Formula, System, Method, Shortest nonbonded O···Al distance between adsorbate O and surface Al [angstrom], Largest change in d(Si–C) from the free to the adsorbed molecule [angstrom]
"SiMe3(OH) adsorbed on fluorinated α-Al2O3(0001), with 15.3 bridging F per nm²", "coverage 0.73 per nm², intact", r2SCAN+rVV10, 3.19, -0.010